Task: estimate the r2SCAN shifted to the HSE06 gap result for maghrebite (MgAl2(AsO4)2(OH)2·8H2O).
Answer: refractive index (589 nm, 29° from c) 1.56, index of refraction at 48° to the a-axis for a wavelength of 589 nm 1.57 and refractive index n at 30° from [010] (λ = 589 nm) 1.58